Calculated properties

1. luzonite Ga$_{0.75}$Al$_{0.25}$As (P-43m, #215), N incorporated on the As sublattice, alloy with an ordered atomic arrangement: DFT (r2SCAN) Bader charge of the N atom (defect charge 0) -1.76 e